With PBEsol, we obtain for Bi2In (#191) (remark: doubtful) a mean Fermi velocity of 10.39 10⁵ m/s.

Calculations on Co2NiW (#123) with PBEsol yield a mean Fermi velocity of 2.393 10⁵ m/s.

Calculations on RhTeZn (#216) with vdW-DF2 yield a mean Fermi velocity of 5.198 10⁵ m/s.

Calculations on BaN2Zr (#166) ((10-10)-plane biaxial strain: -0.8%) with LDA yield a mean Fermi velocity of 3.006 10⁵ m/s.